DFT results

- tetragonal Zr4TaAl3 (111) (I4/mcm): r2SCAN specific surface energy 1.98 J/m2
- tetragonal Cu2AlBSe4 (110) (I-4): r2SCAN (remark: perhaps lowered by a distortion) specific surface energy 0.76 J/m2
- monoclinic CaV3O6 (P2_1/c): r²SCAN+U calculated electronic band gap 0.41 eV
- orthorhombic Sr2Si (102): r2SCAN specific surface energy 0.69 J/m2
- trigonal AlIr2O6 (P321): r2SCAN D_calc 9.49 g/cm^3, energy above the convex hull of competing phases 56 meV/atom, E_coh 5.39 eV/atom, density of states at the Fermi level 0.44 per eV per atom
- monoclinic Pd3PtCu6 (P2_1/m): r2SCAN rigidity modulus 45 GPa, elastic modulus (E) 123 GPa
- orthorhombic Sc7In3N2 (Cmmm): r2SCAN formation energy from the elements -1.12 eV/atom
- tetragonal GaZrNbO6 (100) (P4_2nm): r2SCAN specific surface energy 1.13 J/m2
- tetragonal Pt5InAs (P4/mmm): r²SCAN+rVV10 bulk modulus B 220 GPa
- orthorhombic K2NaGaP2 (Ibam): r2SCAN D_calc 2.54 g/cm^3, energy above the convex hull of competing phases -41 meV/atom, E_coh 2.67 eV/atom; vs expt.: density = 2.521 g/cm³ (orthorhombic, X-ray density)
- cubic ZnBe3Te4 (P-43m): AFQMC on cohesion (against r²SCAN) AFQMC correction to E_coh -0.04 eV/atom
- Mn2ZnGa (I4/mmm): r2SCAN D_calc 7.24 g/cm^3, energy above the convex hull of competing phases 27 meV/atom, density of states at the Fermi level 0.46 per eV per atom
- Zr2SnC MAX phase (0001): r2SCAN specific surface energy 1.88 J/m2
- trigonal Sc3OsCu2 (01-14) (P-3m1): r2SCAN work function Φ 3.68 eV
- tetragonal NaClF4 (100) (I4/mcm): r2SCAN ionization potential (IP) 8.25 eV
- Heusler Fe2MnAl (Fm-3m), (110) surface: r2SCAN work function Φ 4.79 eV
- tetragonal NaAgAl2Se4 (I-4): r2SCAN bulk modulus B 46 GPa
- orthorhombic La3Pd4Ge4 (Immm): r2SCAN formation energy from the elements -0.91 eV/atom
- β-GaO(OH) (Pmn2_1): AFQMC on cohesion (against r²SCAN+rVV10) AFQMC correction to E_coh -0.09 eV/atom
- monoclinic Ca2FeIrO6 (P2_1/c): r²SCANh calculated min. direct gap 1.17 eV, D_calc 6.25 g/cm^3, energy above the convex hull of competing phases 0 meV/atom
- double perovskite Ba2ScNbO6: r2SCAN D_calc 6.04 g/cm^3, energy above the convex hull of competing phases -88 meV/atom, E_coh 6.58 eV/atom
- layered perovskite Sr2MoO4 (I4/mmm): PBEsol+DMFT at 600 K magnetic-ion character at the poorer band edge in DMFT, set to 0 if gapless or if a wide band determines the gap 0.00 %
- hexagonal MnInO3 (P6_3/mmc): r2SCAN (remark: the magnetic order is undecided) net magnetic moment μ 0.00 μB per atom
- trigonal K3NaRu2O8 (P-3m1): r2SCAN cell volume per atom 16.5 Å^3/atom